Computed values

monoclinic SrY₂F₈ [C2] was studied in SevenNet-0 (machine-learned potential) (remark: without LO-TO splitting), where its highest zone-center phonon equals 448 cm⁻¹.
Within PET-OMat-S+D3(BJ) (machine-learned potential), triclinic ordered SnS₀.₅Se₁.₅ [P1̄] (remark: without LO-TO splitting) is found to have a highest zone-center phonon of 286 cm⁻¹.
tetragonal Ca₂RhN₂ [I4/mmm] was studied in optB88-vdW (remark: without LO-TO splitting), where its highest zone-center phonon equals 724 cm⁻¹.
tetragonal Mg₂CdN₂ [I4/mmm] was studied in PET-OMAD-S (machine-learned potential) (remark: without LO-TO splitting), where its highest zone-center phonon equals 627 cm⁻¹.
tetragonal Ag₂CuAl [P4mm] was studied in PET-MAD-S 1.6 (machine-learned potential) (remark: doubtful: it relaxed to a cell whose proportions differ from the given one's by over 8%; without LO-TO splitting), where its highest zone-center phonon equals 265 cm⁻¹.
trigonal GaAlNP [P3m1] was studied in PBEsol (remark: without LO-TO splitting), where its highest zone-center phonon equals 661 cm⁻¹.
trigonal Rb₂LiAlF₆ [P3̄m1] was studied in SevenNet-l3i5 (machine-learned potential) (remark: without LO-TO splitting), where its highest zone-center phonon equals 643 cm⁻¹.
Within EAM (force field), tetragonal Ta₅W₄Cu [P4/mmm] (remark: without LO-TO splitting) is found to have a highest zone-center phonon of 195 cm⁻¹.
CoAgCu2 [R3m] was studied in PET-OMat-S (machine-learned potential) (remark: without LO-TO splitting), where its highest zone-center phonon equals 246 cm⁻¹.
tetragonal ScTi₂Ru₃ [P4/mmm] was studied in PBEsol (remark: without LO-TO splitting), where its highest zone-center phonon equals 355 cm⁻¹.
Within PET-OMat-S (machine-learned potential), tetragonal Mg₂Rh₂Zn [P4/mbm] (remark: without LO-TO splitting) is found to have a highest zone-center phonon of 304 cm⁻¹.
orthorhombic NbMoSi [Pnma] was studied in PBEsol (remark: without LO-TO splitting), where its highest zone-center phonon equals 457 cm⁻¹.
orthorhombic Au₂SnBi [Pmmn] was studied in PBEsol (remark: without LO-TO splitting), where its highest zone-center phonon equals 168 cm⁻¹.
Within EAM (force field), Pd4Au7 [P-1] (remark: without LO-TO splitting) is found to have a highest zone-center phonon of 156 cm⁻¹.
monoclinic Ca₃Co₄Ga₂ [C2/m] was studied in PBEsol (remark: without LO-TO splitting), where its highest zone-center phonon equals 307 cm⁻¹.
Within PET-OMat-S (machine-learned potential), hexagonal Hf₄ZnAlN₂ [P6̄m2] (remark: without LO-TO splitting) is found to have a highest zone-center phonon of 528 cm⁻¹.
rhombohedral Ga₄AlAs₃Sb₂ [R3m] was studied in PBEsol (remark: without LO-TO splitting), where its highest zone-center phonon equals 360 cm⁻¹.
Within PET-MAD-S 1.6 (machine-learned potential), tetragonal CaPdPtGe₂ [P4/nmm] (remark: without LO-TO splitting) is found to have a highest zone-center phonon of 214 cm⁻¹.
Within PET-OMat-S (machine-learned potential), tetragonal ZrTiSn [I4/mmm] (remark: without LO-TO splitting) is found to have a highest zone-center phonon of 268 cm⁻¹.
orthorhombic Rb₂RhCo₂S₄ [Fmmm] was studied in PET-OMat-S (machine-learned potential) (remark: without LO-TO splitting), where its highest zone-center phonon equals 387 cm⁻¹.
SrAu2Ge2 [P4/nmm] was studied in PET-OMat-S (machine-learned potential) (remark: without LO-TO splitting), where its highest zone-center phonon equals 188 cm⁻¹.
Within PBEsol, trigonal BaTlAs [P3m1] (remark: without LO-TO splitting) is found to have a highest zone-center phonon of 142 cm⁻¹.
monoclinic Au₈Zn₂Sn [C2/m] was studied in PBEsol (remark: without LO-TO splitting), where its highest zone-center phonon equals 170 cm⁻¹.
Hg2Zn3Te5 [I-4m2] was studied in PBEsol (remark: without LO-TO splitting), where its highest zone-center phonon equals 185 cm⁻¹.